{"compound": "rhombohedral Zn₃TlInSe₆", "space_group": "R3", "method": "DFT-HSE06", "calculated E_g [eV]": 1.41}
{"compound": "cubic MgSn₃", "space_group": "Pm-3m", "system": "on the lattice of LaSn3", "method": "DFT-PBEsol", "min. optical phonon freq. at Γ (imag. as negative) [1/cm]": 27.48}
{"compound": "BaAgNaSe2", "space_group": "Cmme", "method": "DFT-HSE06", "average electron effective mass [m_0]": 0.18}
{"compound": "LuLa3O", "space_group": "Pm-3m", "method": "DFT-r2SCAN", "elastic stiffness c33 [GPa]": 84.16, "elastic stiffness c44 [GPa]": 37.40, "ω_max(Γ) of the simulation cell [1/cm]": 310.0, "Poisson's ratio from the Hill-averaged bulk and shear moduli": 0.268, "polycrystalline longitudinal sound velocity [km s⁻¹]": 3.615, "polycrystalline transverse sound velocity [km s⁻¹]": 2.036}
{"compound": "triclinic Nb₂O₅", "space_group": "P-1", "method": "r2SCAN+D3(BJ)", "remark": "doubtful", "average electron effective mass [m_0]": 1.56, "observed": "Nb2O5 (phase not stated): electron mass 3 m_e (density-of-states)"}
{"compound": "tetragonal HfZrTi₂O₈", "space_group": "P422", "method": "LAK", "remark": "doubtful: it includes the strain energy of another functional's geometry", "ΔE_f [eV atom⁻¹]": -3.59}
{"compound": "Sr2ScAuO6", "space_group": "Fm-3m", "system": "at 6 GPa", "method": "DFT-PBEsol", "remark": "doubtful", "hole effective mass m_h* harmonically averaged over directions [m_0]": 2.030}
{"compound": "hexagonal Hf₄NiGaN₂", "space_group": "P-6m2", "method": "rSCAN", "calculated E_g [eV]": 0.00}
{"compound": "monoclinic CoPd₂RuGe₈", "space_group": "C2", "method": "DFT (LDA)", "DOS near E_F (about ±0.4 eV) [states/eV per atom]": 0.376}
{"compound": "rhombohedral In₇N₂P₂Sb₃", "space_group": "R3m", "method": "DFT-r2SCAN", "unit-cell parameter a [angstrom]": 4.175, "c [angstrom]": 73.18, "crystallographic density D_x [g/cm³]": 5.677, "nearest-neighbor distance averaged over all atoms [angstrom]": 2.474}
{"compound": "tetragonal Hf₃RuRh₂", "space_group": "P4/mmm", "system": "at 8 GPa", "method": "DFT-r2SCAN", "unit-cell parameter a [angstrom]": 3.227, "c [angstrom]": 9.436, "crystallographic density D_x [g/cm³]": 14.23, "nearest-neighbor distance averaged over all atoms [angstrom]": 2.768, "distance from ruthenium to the closest atom in its first coordination shell [angstrom]": 2.771, "maximum first-shell bond length around ruthenium [angstrom]": 2.771}
{"compound": "monoclinic Cu₂Ag", "space_group": "C2/m", "method": "PET-OMat-S (machine-learned potential)", "remark": "without LO-TO splitting", "highest Γ-point phonon frequency [1/cm]": 223}